DFT results

According to r²SCAN+U, dicesium uranium hexachloride (Cs2UCl6) [P-3m1] has a mean Bader basin volume (Cs) of 38.9 Å³, a mean Bader basin volume (U) of 18.8 Å³ and a mean Bader basin volume (Cl) of 34.0 Å³. At the DFT-r2SCAN level, CaLaAuIn [F-43m] shows a formation energy of -0.71 eV/atom. At the r²SCAN+U level, Ba2UCmO6 [Fm-3m] shows an electrons per atom (filled shells, Cm 6d) of 1.3, a band centre from the valence band top (filled shells, Cm 6d) of -3.72 eV, an electrons per atom (filled shells, Cm 5f) of 7.1, a band centre from the valence band top (filled shells, Cm 5f) of -1.00 eV, an electrons per atom (filled shells, O 2p) of 4.8 and a band centre from the valence band top (filled shells, O 2p) of -3.12 eV. According to DFT-r2SCAN, Pr2Pt3Si5 [Ibam] has a permittivity at 633 nm (ε1) of 3.4 and a permittivity at 633 nm (ε2) of 18.